{"formula": "additional zinc atom in the amorphous SnO₂ matrix", "case": "electron chemical potential at midgap", "xc": "HSE06 on r²SCAN geometries", "remark": "not checked against measurements; a learned potential made the glass", "q of the most stable charge state [e]": 2}
{"formula": "Ni(CH3CH(CH3)NCHCHNC(CH3)CH3)(iPr-dad) adsorbed on Ni/Si-terminated NiSi(010) (axes b < a < c)", "case": "iPr-dad: 1,4-diisopropyl-1,4-diazabutadiene", "xc": "rev-vdW-DF2", "remark": "this method missed its lab check; some starts fell apart, so it may be short-lived", "energy of formation from Ni(s), CH₄(g), NH₃(g) and H₂(g) [eV]": 12.01}
{"formula": "elementary step Ru(CO)₄* → Ru(CO)₃* + CO* on RuAl(110) with mixed Al/Ru termination", "xc": "r²SCAN+rVV10//rev-vdW-DF2", "remark": "the same calculation in rev-vdW-DF2 missed its lab check; a bond is so stretched that an adsorbate may be little more than its pieces; a ligand is bound by another atom than usual; the energy of spin polarization is rev-vdW-DF2's; the barrier may be far too high, as the path may not begin at the reactant's lowest pose; it probably has a faster way to split; the saddle is mainly another motion than the bond's breaking; the slab's lower magnetic state isn't used; further bonds break past the saddle", "activation barrier relative to the adsorbed reactant [eV]": 0.86}
{"formula": "ZnGaInO₄", "case": "struck O lattice atom, layered, Ga/Zn-ordered structure, axes b < a < c, bonded to 1 Ga and 3 In, 182-atom cell at 0 K, kicked along [-1 0.76 0.51], 20° from pointing at a bonded neighbour, on a line that passes 0.8 Å from the In atom 2.1 Å ahead", "xc": "r²SCAN molecular dynamics", "remark": "this method missed its lab check in oxides; may be off, as a trajectory didn't conserve energy well; may depend on the k-points and the cell's size; from the kinematics of one head-on collision with a free atom", "minimum incident Xe ion energy to transfer the threshold displacement energy (any surviving defect) [eV]": 73.3, "knock-on threshold E_th (incident electron energy, any stable defect) [keV]": 177}
{"formula": "Ti₃SiC₂", "sg": "P6₃/mmc", "case": "platinum diffusion via vacancies, on the Si sublattice, in a pair with one Si vacancy", "xc": "DFT (r2SCAN)", "remark": "not checked against measurements; activation energies built on it missed their lab check", "migration barrier within the (001) plane [eV]": 0.62, "E_saddle,max (solute hops) − E_min (solute–vacancy pair) [eV]": 0.20}
{"formula": "amorphous 4:2:3 indium-gallium-zinc oxide", "case": "O atom (bonded to 1 In, 1 Ga and 1 Zn; 3.65 Å from the defect) at an O vacancy holding one H (charge -1; as H on metal; the missing O was bonded to 2 In and 2 Zn; nearest metals In at 1.7 Å, In at 2.1 Å, Zn at 2.3 Å, Zn at 2.3 Å and In at 3.2 Å)", "xc": "LAK on r²SCAN geometries", "remark": "such values missed their lab check; a learned potential made the glass; metals trap two of the electrons, and in HSE06 such forms are almost never as stable as charge +1", "¹⁷O quadrupole coupling C_Q (eQV_zz/h) [MHz]": 3.60}
{"formula": "gaseous AlH3(thf)", "case": "name: trihydrido(tetrahydrofuran)aluminium", "xc": "G0W0@ωB97X-D3(BJ)//ωB97X-D3(BJ)", "remark": "not checked against measurements", "E_B of occupied level 8 (numbered from the HOMO, degenerate levels grouped) [eV]": 15.8, "E_B of occupied level 9 (numbered from the HOMO, degenerate levels grouped) [eV]": 16.8, "E_B of occupied level 10 (numbered from the HOMO, degenerate levels grouped) [eV]": 18.1, "E_B of occupied level 11 (numbered from the HOMO, degenerate levels grouped) [eV]": 18.5, "E_B of occupied level 12 (numbered from the HOMO, degenerate levels grouped) [eV]": 20.8, "E_B of occupied level 13 (numbered from the HOMO, degenerate levels grouped) [eV]": 21.2}
{"formula": "In-Zn-O in the amorphous phase (In:Zn at. ratio 1:5)", "case": "O atom (bonded to 2 In and 1 Zn; to 2 In and 2 Zn without the defect; 2.31 Å from the defect) at an O vacancy (charge 0; the missing O was bonded to 2 In and 2 Zn; nearest metals In at 1.2 Å, Zn at 2.0 Å, In at 2.5 Å, Zn at 2.7 Å and Zn at 3.6 Å)", "xc": "HSE06 on r²SCAN geometries", "remark": "such values missed their lab check; a learned potential made the glass", "¹⁷O quadrupole coupling C_Q (eQV_zz/h) [MHz]": 5.27}